{"compound": "bare Cu(111) surface", "system": "surface Cu atom (bonded to 9 Cu, and to O of the adsorbate; level with the adsorbate-free surface's top heavy atom) beside reacted MoOCl4 (split into Cl3MoO (on Cu) and Cl (on Cu)), surface concentration Γ = 1.14 nm⁻²", "method": "r2SCAN ΔSCF on r2SCAN+rVV10 geometries", "remark": "its lab check passed, but had no case like this; other products may be lower", "core-level Cu 2p3/2 binding energy (from the Fermi level, calibrated to one measured line) [eV]": 932.65, "core-level Cu 2p3/2 binding-energy shift (relative to the substrate's own line) [eV]": -0.15, "initial-state part of the Cu 2p3/2 shift (relative to the substrate's own line) [eV]": -0.12, "final-state (screening) part of the Cu 2p3/2 shift (relative to the substrate's own line) [eV]": -0.03}